HSE06 (partly with r²SCAN force constants) + T-matrix and Boltzmann transport predicts that Y on C's site in C in Fd-3m (charge -1, no free-carrier scattering, 1e20 defects/cm³) (remark: the same calculation in r2SCAN missed its lab check on dopants that give free carriers; from a small supercell, whose images affect the defect strongly) has a lattice thermal conductivity at 200 K of 476 W/(m K), a lattice thermal conductivity at 400 K of 413 W/(m K) and a lattice thermal conductivity at 600 K of 388 W/(m K).
rev-vdW-DF2 gives the band of the torsion of CH3 bonded to N (3 modes per cell) at the reacting site before the step O-Hf(C5H5)(NMe2)2* → O-HfH(C5H5)(NMe2)* + MeN=CH2 (earlier: HfCp(NMe2)3 binds at O-H and loses NMe2 as HNMe2) on α-cristobalite SiO2(101) with 4.9 single silanols per nm² (1.6 nm² cell) (remark: such values missed their lab check in r2SCAN+rVV10; less sure, as it couples to atoms that were held) a harmonic wavenumber (intensity-weighted mean) of 312 cm-1.
rev-vdW-DF2 gives the reaction Ru(PhEt)(chd)* → Ru(cyclo[CH2CHCHCHCHCH])(PhEt)* + H* on Ru(10-15) (PhEt: ethylbenzene, chd: 1,3-cyclohexadiene) (remark: this method missed its lab check) an energy of the transition state relative to the gas-phase reactant of -5.25 eV.
DFT-r2SCAN predicts that 3C-SiC (F-43m) with B on 3.7% of the Si sites (1.8×10²¹ cm⁻³) (periodic array of neutral dopants, at the undoped r2SCAN lattice) (remark: the same calculation in HSE06 missed its lab check) has a change from spin-orbit coupling in the optical effective mass (undoped host with as many holes in rigid bands) of 0.0 %.